{"formula": "B2 Li2 O6 Si1", "sg": "Fdd2, #43", "case": "gap: G0W0", "xc": "the Bethe-Salpeter equation (on r2SCAN's bands)", "S1 exciton binding energy (BSE) [eV]": 1.053, "splitting between the lowest singlet and the lowest bright exciton [meV]": 0.000, "energy spacing from the lowest singlet exciton (S1) to the first nondark one [meV]": 0.000, "total oscillator strength per unit volume of the lowest-energy bright exciton [per nm³]": 0.12, "oscillator strength f of the lowest-energy bright exciton, maximized over light polarization [per nm³]": 0.4, "ΔEST [meV]": 139.7}
{"formula": "γ-SnF2", "sg": "P41212", "xc": "the Bethe-Salpeter equation (on r2SCAN's bands)", "S1 exciton binding energy (BSE) [eV]": 0.799, "ΔEST [meV]": 995.0}
{"formula": "rock-salt strontium monoselenide", "xc": "the Bethe-Salpeter equation (on r2SCAN's bands)", "S1 exciton binding energy (BSE) [eV]": 0.278, "splitting between the lowest singlet and the lowest bright exciton [meV]": 19, "total oscillator strength per unit volume of the lowest-energy bright exciton [per nm³]": 3.94, "oscillator strength f of the lowest-energy bright exciton, maximized over light polarization [per nm³]": 3.9, "ΔEST [meV]": 60.9}
{"formula": "CsAsO2 (caesium metaarsenite)", "sg": "Pbcm, #57", "xc": "the Bethe-Salpeter equation (on r2SCAN's bands)", "S1 exciton binding energy (BSE) [eV]": 1.516, "splitting between the lowest singlet and the lowest bright exciton [meV]": 24, "energy spacing from the lowest singlet exciton (S1) to the first nondark one [meV]": 24, "total oscillator strength per unit volume of the lowest-energy bright exciton [per nm³]": 1.67, "oscillator strength f of the lowest-energy bright exciton, maximized over light polarization [per nm³]": 5.0, "ΔEST [meV]": 628.8}
{"formula": "Ba1 Ca1 Cl8", "sg": "P2/m, #10", "xc": "the Bethe-Salpeter equation (on r2SCAN's bands)", "S1 exciton binding energy (BSE) [eV]": 2.297, "splitting between the lowest singlet and the lowest bright exciton [meV]": 1374, "total oscillator strength per unit volume of the lowest-energy bright exciton [per nm³]": 1.47, "ΔEST [meV]": 838.5}
{"formula": "Al1 B1 O4 Sn1", "sg": "Pnma, #62", "xc": "the Bethe-Salpeter equation (on r2SCAN's bands)", "S1 exciton binding energy (BSE) [eV]": 0.483, "splitting between the lowest singlet and the lowest bright exciton [meV]": 235, "energy spacing from the lowest singlet exciton (S1) to the first nondark one [meV]": 235, "total oscillator strength per unit volume of the lowest-energy bright exciton [per nm³]": 4.94, "oscillator strength f of the lowest-energy bright exciton, maximized over light polarization [per nm³]": 14.8, "ΔEST [meV]": 492.4}
{"formula": "Br1 K3 O1", "sg": "Pm-3m, #221", "xc": "the Bethe-Salpeter equation (on r2SCAN's bands)", "S1 exciton binding energy (BSE) [eV]": 0.634, "splitting between the lowest singlet and the lowest bright exciton [meV]": 0.000, "total oscillator strength per unit volume of the lowest-energy bright exciton [per nm³]": 0.43, "ΔEST [meV]": 33.8}
{"formula": "KSn2F5 (potassium pentafluorodistannate(II))", "sg": "I4/mmm, #139", "xc": "the Bethe-Salpeter equation (on r2SCAN's bands)", "S1 exciton binding energy (BSE) [eV]": 0.705, "splitting between the lowest singlet and the lowest bright exciton [meV]": 0.000, "total oscillator strength per unit volume of the lowest-energy bright exciton [per nm³]": 9.92, "oscillator strength f of the lowest-energy bright exciton, maximized over light polarization [per nm³]": 14.9, "ΔEST [meV]": 557.2}
{"formula": "antifluorite rubidium(I) oxide", "sg": "Fm-3m, #225", "xc": "the Bethe-Salpeter equation (on r2SCAN's bands)", "S1 exciton binding energy (BSE) [eV]": 0.620}
{"formula": "matlockite-type barium hydride bromide", "xc": "the Bethe-Salpeter equation (on r2SCAN's bands)", "S1 exciton binding energy (BSE) [eV]": 0.406}
{"formula": "InNbO4", "sg": "P2/c", "xc": "the Bethe-Salpeter equation (on r2SCAN's bands)", "S1 exciton binding energy (BSE) [eV]": 0.744, "splitting between the lowest singlet and the lowest bright exciton [meV]": 103, "total oscillator strength per unit volume of the lowest-energy bright exciton [per nm³]": 0.77, "oscillator strength f of the lowest-energy bright exciton, maximized over light polarization [per nm³]": 2.3, "ΔEST [meV]": 96.8}
{"formula": "Cl1 F3 Ti1", "sg": "I4mm, #107", "xc": "the Bethe-Salpeter equation (on r2SCAN's bands)", "S1 exciton binding energy (BSE) [eV]": 2.091, "splitting between the lowest singlet and the lowest bright exciton [meV]": 1093, "total oscillator strength per unit volume of the lowest-energy bright exciton [per nm³]": 0.24, "oscillator strength f of the lowest-energy bright exciton, maximized over light polarization [per nm³]": 0.4, "ΔEST [meV]": 143.2}